DFT results

At the ωB97M-V/C-PCM//B3LYP-D4 level, the aqueous cleavage of the In-N bond of [In(OH)3-NH2]⁻ (a cluster model of InN in an alkali) by H2O2 (keeping its O-O bond) (with 3 extra explicit water molecules and 1 M etchant, route where the new group first attaches to the metal) (remark: this method missed its lab check; the metal has fewer neighbors than in many solids, so may react far more easily than its film; the metal may hold too few waters; ωB97M-V's barriers on metals are below measured ones) shows a maximum Gibbs energy rise from the reactants or any minimum to a later transition state at 25 °C of 35.0 kJ mol⁻¹ and a log10 of the Eyring rate constant per bond (s⁻¹) at 25 °C and 1 M etchant of 6.7.
According to ωB97M-V/SMD//B3LYP-D4, the Ge–F bond-breaking reaction between [GeF4-F]⁻ and OH⁻ in aqueous medium (plus 3 explicit H2O, etchant conc. 1 M, proceeding associatively) (remark: this method missed its lab check; continuum solvation is poor at so high a charge) has a maximum Gibbs energy rise from the reactants or any minimum to a later transition state at 25 °C of 61.4 kJ mol⁻¹ and a log10 of the Eyring rate constant per bond (s⁻¹) at 25 °C and 1 M etchant of 2.0.
According to r²SCAN-D4/SMD//B3LYP-D4, the reaction of SiH3-OH with H3PO4 in water that breaks the Si-O bond (plus 3 explicit H2O, etchant conc. 1 M, proceeding associatively) (remark: this method missed its lab check) has a maximum Gibbs energy rise from the reactants or any minimum to a later transition state at 25 °C of 51.6 kJ mol⁻¹ and a log10 of the Eyring rate constant per bond (s⁻¹) at 25 °C and 1 M etchant of 3.7.
According to r²SCAN-D4/SMD//B3LYP-D4, Y–O bond cleavage in Y(OH)F(H2O)-OY(OH)2(H2O) (a cluster model of Y2O3) by F⁻ in aqueous solution (with 3 extra explicit water molecules and 1 M etchant, route where the new group first attaches to the metal) (remark: this method missed its lab check; the metal has fewer neighbors than in many solids, so may react far more easily than its film; the metal may hold too few waters; ωB97M-V's barriers on metals are below measured ones; forms with a further bridge, which can be much lower, were left out) has a maximum Gibbs energy rise from the reactants or any minimum to a later transition state at 25 °C of 37.4 kJ mol⁻¹ and a log10 of the Eyring rate constant per bond (s⁻¹) at 25 °C and 1 M etchant of 6.2.
At the ωB97M-V/C-PCM//B3LYP-D4 level, the F⁻-induced scission of the Y–O bond of Y(OH)2(H2O)-OSi(OH)3 (a model cluster for Y silicate) in water (with 3 extra explicit water molecules and 1 M etchant, route where the new group first attaches to the metal) (remark: this method missed its lab check; rough, as its top isn't a saddle; the metal has fewer neighbors than in many solids, so may react far more easily than its film; the metal may hold too few waters; ωB97M-V's barriers on metals are below measured ones; forms with a further bridge, which can be much lower, were left out) shows a maximum Gibbs energy rise from the reactants or any minimum to a later transition state at 25 °C of 62.2 kJ mol⁻¹ and a log10 of the Eyring rate constant per bond (s⁻¹) at 25 °C and 1 M etchant of 1.9.
At the LC-ωPBE-D3(BJ)/SMD//B3LYP-D4 level, Ge–Si scission by HF2⁻(aq) in SiGe underneath its native oxide (cluster model: Ge(OSiH3)2(SiH3)-SiH3) (3 added explicit waters, c(etchant) = 1 mol/L, associative path instead of the lowest path located) (remark: this method missed its lab check; rough, as a constrained structure stands in for a saddle; ωB97M-V's barriers for Ge and SiGe are far above those from measured etch rates) shows a maximum Gibbs energy rise from the reactants or any minimum to a later transition state at 25 °C of 165.8 kJ mol⁻¹.
At the LC-ωPBE-D3(BJ)/SMD//B3LYP-D4 level, the aqueous oxidation of the Si-Si bond of SiH2(SiH3)-SiH3 (a cluster model of silicon) by H2O2 with F⁻ (3 further explicit waters, etchant at 1 mol/L, its parts already together, multistep oxidation) (remark: this method missed its lab check) shows a maximum Gibbs energy rise from the reactants or any minimum to a later transition state at 25 °C of 129.8 kJ mol⁻¹ and a log10 of the Eyring rate constant per bond (s⁻¹) at 25 °C and 1 M preassociated etchant of -10.0.
According to r²SCAN-D4/SMD//B3LYP-D4, the aqueous cleavage of the Ge-Si bond of Ge(SiH3)2F-SiH3 (a cluster model of SiGe) by OH⁻ (3 further explicit waters, etchant at 1 mol/L, associative path) (remark: this method missed its lab check; ωB97M-V's barriers for Ge and SiGe are far above those from measured etch rates) has a maximum Gibbs energy rise from the reactants or any minimum to a later transition state at 25 °C of 120.6 kJ mol⁻¹ and a log10 of the Eyring rate constant per bond (s⁻¹) at 25 °C and 1 M etchant of -8.3.